First-principles data

According to TASK on r2SCAN geometries, Si3Ge (P-4m2) doped with boron to 7.5×10²⁰ cm⁻³ (6.25% of the germanium sites) (neutral dopants arranged periodically in an ordered alloy, fixed undoped r2SCAN cell, without spin-orbit interaction) (remark: the same calculation in HSE06 missed its lab check) has a hole optical effective mass along c from the rigid bands of the pristine host at equal carrier density of 0.314 m_0 and a m_opt,⊥c of the pristine host under rigid-band hole doping to the same carrier concentration of 0.315 m_0.
According to DFT-r2SCAN, Zr-doped InGaZnO4 (R3m, 6.25% of Zn sites, 7.7×10²⁰ cm⁻³) (crystalline, Ga and Zn in distinct layers, ordered neutral dopants, lattice constants fixed at pristine r2SCAN values, SOC neglected) (remark: the same calculation in HSE06 missed its lab check) has a m_opt,∥c (undoped host, RBA, matched electron concentration) of 0.606 m_0 and an optical effective mass for E ⊥ c (pure host, rigid bands, equal electron count) of 0.458 m_0.
According to LAK on r2SCAN geometries, SnO2 (space group P42/mnm) with 2.08% of the Sn atoms replaced by W (5.7×10²⁰ cm⁻³) (without spin-orbit coupling, periodic arrangement of neutral dopant atoms, undoped bulk r2SCAN cell dimensions) (remark: the same calculation in HSE06 missed its lab check) has a m_opt,∥c (undoped host, RBA, matched electron concentration) of 0.309 m_0 and an optical effective mass for E ⊥ c (pure host, rigid bands, equal electron count) of 0.376 m_0.
According to TASK on r2SCAN+rVV10 geometries, 2H-MoSe2 (P63/mmc) with P on 2.08% of the Se sites (6.7×10²⁰ cm⁻³) (bulk layered crystal, periodic array of neutral dopants, at the undoped r2SCAN+rVV10 lattice, no spin-orbit coupling) (remark: the same calculation in HSE06 missed its lab check) has a hole optical effective mass along c from the rigid bands of the pristine host at equal carrier density of 1.22 m_0 and a m_opt,⊥c of the pristine host under rigid-band hole doping to the same carrier concentration of 0.854 m_0.
According to LAK on r2SCAN geometries, rhombohedral InGaZnO4 (R3m) with Sc substituting for 25% of the Zn (3.1×10²¹ dopants per cm³) (crystalline, Ga and Zn in distinct layers, ordered neutral dopants, lattice constants fixed at pristine r2SCAN values, SOC neglected) (remark: the same calculation in HSE06 missed its lab check) has a m_opt,∥c (undoped host, RBA, matched electron concentration) of 0.960 m_0 and an optical effective mass for E ⊥ c (pure host, rigid bands, equal electron count) of 0.555 m_0.
According to HSE06 on r2SCAN geometries, InGaZnO4 (R3m) with Si on 11.1% of the Zn sites (1.4×10²¹ cm⁻³) (crystal with Ga and Zn in separate layers, periodic array of neutral dopants, at the undoped r2SCAN lattice, no spin-orbit coupling) (remark: this method missed its lab check) has a m_opt,∥c (undoped host, RBA, matched electron concentration) of 1.05 m_0 and an optical effective mass for E ⊥ c (pure host, rigid bands, equal electron count) of 0.514 m_0.
According to LAK on r2SCAN geometries, hexagonal ZnO (P63mc) with Y substituting for 6.25% of the Zn atoms (2.6×10²¹ cm⁻³) (without spin-orbit coupling, periodic arrangement of neutral dopant atoms, undoped bulk r2SCAN cell dimensions) (remark: the same calculation in HSE06 missed its lab check) has a m_opt,∥c (undoped host, RBA, matched electron concentration) of 0.567 m_0 and an optical effective mass for E ⊥ c (pure host, rigid bands, equal electron count) of 0.586 m_0.
At the DFT-r2SCAN level, InGaZnO4 (R3m) with Ti on 25% of the Ga sites (3.1×10²¹ cm⁻³) (crystal with Ga and Zn in separate layers, periodic array of neutral dopants, at the undoped r2SCAN lattice, no spin-orbit coupling) (remark: the same calculation in HSE06 missed its lab check; dopant states pin the Fermi level, so the carrier count is an estimate) shows a m_opt,∥c (undoped host, RBA, matched electron concentration) of 0.642 m_0 and an optical effective mass for E ⊥ c (pure host, rigid bands, equal electron count) of 0.462 m_0.
At the HSE06 on r2SCAN geometries level, P-doped Si3Ge (P-4m2) with 4.17% of the Si sites substituted (1.5×10²¹ cm⁻³) (ordered alloy, periodic array of neutral dopants, site beside 4 Si, at the undoped r2SCAN lattice, site symmetry -42m, no spin-orbit coupling) (remark: this method missed its lab check; another form is close in energy, and other methods may prefer it) shows a m_opt,∥c (undoped host, RBA, matched electron concentration) of 0.470 m_0 and an optical effective mass for E ⊥ c (pure host, rigid bands, equal electron count) of 0.435 m_0.
At the LAK on r2SCAN geometries level, Ta-doped InGaZnO4 (R3m, 6.25% of Ga sites, 7.7×10²⁰ cm⁻³) (crystalline, Ga and Zn in distinct layers, ordered neutral dopants, lattice constants fixed at pristine r2SCAN values, SOC neglected) (remark: the same calculation in HSE06 missed its lab check) shows a m_opt,∥c (undoped host, RBA, matched electron concentration) of 0.604 m_0 and an optical effective mass for E ⊥ c (pure host, rigid bands, equal electron count) of 0.456 m_0.
At the TASK on r2SCAN+rVV10 geometries level, Nb-substituted 2H-WSe2 (P63/mmc, 3.12% of W replaced, N_Nb = 5.0×10²⁰ cm⁻³) (periodically doped bulk layered solid, neutral dopants, cell held at the pristine r2SCAN+rVV10 size and shape, no spin-orbit interaction) (remark: the same calculation in HSE06 missed its lab check) shows a hole optical effective mass along c from the rigid bands of the pristine host at equal carrier density of 1.17 m_0 and a m_opt,⊥c of the pristine host under rigid-band hole doping to the same carrier concentration of 0.732 m_0.
At the LAK on r2SCAN geometries level, 4H-SiC:N (P63mc, 0.781% of C sites, [N] = 3.8×10²⁰ cm⁻³) (ordered array of neutral impurities on hexagonal (h) sites, 4 nearest-neighbor Si, pure host's r2SCAN lattice, local symmetry 3m, spin-orbit coupling neglected) (remark: the same calculation in HSE06 missed its lab check; another form is close in energy, and other methods may prefer it) shows a m_opt,∥c (undoped host, RBA, matched electron concentration) of 0.460 m_0 and an optical effective mass for E ⊥ c (pure host, rigid bands, equal electron count) of 0.405 m_0.
At the LAK on r2SCAN+rVV10 geometries level, 2H-MoTe2 (P63/mmc) with Nb on 12.5% of the Mo sites (1.6×10²¹ cm⁻³) (bulk layered crystal, periodic array of neutral dopants, at the undoped r2SCAN+rVV10 lattice, no spin-orbit coupling) (remark: the same calculation in HSE06 missed its lab check) shows a hole optical effective mass along c from the rigid bands of the pristine host at equal carrier density of 2.60 m_0 and a m_opt,⊥c of the pristine host under rigid-band hole doping to the same carrier concentration of 1.12 m_0.
At the LAK on r2SCAN geometries level, Si3Ge (P-4m2 phase) in which phosphorus substitutes for 6.25% of the germanium (7.5×10²⁰ P atoms per cubic centimeter) (neutral dopants arranged periodically in an ordered alloy, fixed undoped r2SCAN cell, without spin-orbit interaction) (remark: the same calculation in HSE06 missed its lab check) shows a m_opt,∥c (undoped host, RBA, matched electron concentration) of 0.439 m_0 and an optical effective mass for E ⊥ c (pure host, rigid bands, equal electron count) of 0.465 m_0.
According to HSE06 on r2SCAN geometries, rhombohedral InGaZnO4 (R3m) with Zr substituting for 11.1% of the Ga (1.4×10²¹ dopants per cm³) (crystalline, Ga and Zn in distinct layers, ordered neutral dopants, lattice constants fixed at pristine r2SCAN values, SOC neglected) (remark: this method missed its lab check) has a m_opt,∥c (undoped host, RBA, matched electron concentration) of 0.534 m_0 and an optical effective mass for E ⊥ c (pure host, rigid bands, equal electron count) of 0.424 m_0.
At the TASK on r2SCAN geometries level, titanium-doped P6₃mc ZnO with 2.08% substitution on the zinc sublattice (8.8×10²⁰ dopant atoms/cm³) (without spin-orbit coupling, periodic arrangement of neutral dopant atoms, undoped bulk r2SCAN cell dimensions) (remark: the same calculation in HSE06 missed its lab check) shows a m_opt,∥c (undoped host, RBA, matched electron concentration) of 0.491 m_0 and an optical effective mass for E ⊥ c (pure host, rigid bands, equal electron count) of 0.513 m_0.
At the LAK on r2SCAN geometries level, hexagonal ZnO (P63mc) with Ti substituting for 6.25% of the Zn atoms (2.6×10²¹ cm⁻³) (without spin-orbit coupling, periodic arrangement of neutral dopant atoms, undoped bulk r2SCAN cell dimensions) (remark: the same calculation in HSE06 missed its lab check; dopant states pin the Fermi level, so the carrier count is an estimate) shows a m_opt,∥c (undoped host, RBA, matched electron concentration) of 0.546 m_0 and an optical effective mass for E ⊥ c (pure host, rigid bands, equal electron count) of 0.564 m_0.
At the TASK on r2SCAN geometries level, Hf-doped InGaZnO4 (R3m, 4% of Ga sites, 4.9×10²⁰ cm⁻³) (crystalline, Ga and Zn in distinct layers, ordered neutral dopants, lattice constants fixed at pristine r2SCAN values, SOC neglected) (remark: the same calculation in HSE06 missed its lab check) shows a m_opt,∥c (undoped host, RBA, matched electron concentration) of 0.376 m_0 and an optical effective mass for E ⊥ c (pure host, rigid bands, equal electron count) of 0.366 m_0.
At the HSE06 on r2SCAN geometries level, rhombohedral InGaZnO4 (R3m) with Si substituting for 25% of the Ga (3.1×10²¹ dopants per cm³) (crystalline, Ga and Zn in distinct layers, ordered neutral dopants, lattice constants fixed at pristine r2SCAN values, SOC neglected) (remark: this method missed its lab check) shows a m_opt,∥c (undoped host, RBA, matched electron concentration) of 1.05 m_0 and an optical effective mass for E ⊥ c (pure host, rigid bands, equal electron count) of 0.532 m_0.
According to DFT-r2SCAN, Sb-doped SnO2 (P42/mnm, 6.25% of Sn sites substituted, 1.7×10²¹ cm⁻³) (without spin-orbit coupling, periodic arrangement of neutral dopant atoms, undoped bulk r2SCAN cell dimensions) (remark: the same calculation in HSE06 missed its lab check) has a m_opt,∥c (undoped host, RBA, matched electron concentration) of 0.399 m_0 and an optical effective mass for E ⊥ c (pure host, rigid bands, equal electron count) of 0.489 m_0.
According to LAK on r2SCAN+rVV10 geometries, hexagonal WSe2 (2H, P63/mmc) with 12.5% Ta occupancy of the W site (2.0×10²¹ Ta atoms/cm³) (periodically doped bulk layered solid, neutral dopants, cell held at the pristine r2SCAN+rVV10 size and shape, no spin-orbit interaction) (remark: the same calculation in HSE06 missed its lab check) has a hole optical effective mass along c from the rigid bands of the pristine host at equal carrier density of 1.44 m_0 and a m_opt,⊥c of the pristine host under rigid-band hole doping to the same carrier concentration of 0.738 m_0.
At the LAK on r2SCAN geometries level, hexagonal ZnO (P63mc) with Ge substituting for 2.78% of the Zn atoms (1.2×10²¹ cm⁻³) (without spin-orbit coupling, periodic arrangement of neutral dopant atoms, undoped bulk r2SCAN cell dimensions) (remark: the same calculation in HSE06 missed its lab check) shows a m_opt,∥c (undoped host, RBA, matched electron concentration) of 0.549 m_0 and an optical effective mass for E ⊥ c (pure host, rigid bands, equal electron count) of 0.567 m_0.
At the TASK on r2SCAN geometries level, Si3Ge (P-4m2) doped with arsenic to 2.5×10²⁰ cm⁻³ (2.08% of the germanium sites) (neutral dopants arranged periodically in an ordered alloy, fixed undoped r2SCAN cell, without spin-orbit interaction) (remark: the same calculation in HSE06 missed its lab check) shows a m_opt,∥c (undoped host, RBA, matched electron concentration) of 0.321 m_0 and an optical effective mass for E ⊥ c (pure host, rigid bands, equal electron count) of 0.557 m_0.
At the r2SCAN on r2SCAN+rVV10 geometries level, 2H-WSe2 (P63/mmc) with As on 6.25% of the Se sites (2.0×10²¹ cm⁻³) (bulk layered crystal, periodic array of neutral dopants, at the undoped r2SCAN+rVV10 lattice, no spin-orbit coupling) (remark: the same calculation in HSE06 missed its lab check) shows a hole optical effective mass along c from the rigid bands of the pristine host at equal carrier density of 1.45 m_0 and a m_opt,⊥c of the pristine host under rigid-band hole doping to the same carrier concentration of 0.760 m_0.